Calculated properties

formula & case & theory & remark & shortest bond length Ru-Al [Å] & longest bond length Ru-Al [Å] & shortest bond length Ru-Ru [Å] & longest bond length Ru-Ru [Å] & bond length Ru-O (to the adsorbate) [Å] & bond length Ru-C (to the adsorbate) [Å] \\
\hline
bare RuAl(110) & surface Ru atom (bonded to 6 Al and 4 Ru, and to O and C of the adsorbate; 0.1 Å above the adsorbate-free surface's top heavy atom; one of 2 alike) beside reacted Cr(CO)6 (split into C5CrO5 (on Al and Ru) and CO (on Al and Ru)), coverage 1.00 per nm² & r2SCAN+rVV10 & other products may be lower & 2.55 & 2.66 & 2.93 & 3.04 & 2.16 & 2.35 \\